DFT results

compound & case & theory & remark & d$_{min}$(H_ads···O_surf), nonbonded [Å] \\
\hline
Ru(EtCp)2 adsorbed on α-cristobalite SiO2(101) with 2.4 OSiMe3 and 2.4 OH per nm² & coverage 0.61 per nm², intact & r²SCAN+rVV10 & one of several forms of this termination & 2.32 \\